Computed values

crystal  symmetry  functional  remark  energy of mixing from HfZrGe2O8 and HfZrSi2O8 in the I-4 structure [meV/atom]
HfZrSiGeO8  I-4  DFT (PBEsol)  doubtful: it includes the strain energy of another functional's geometry  5.386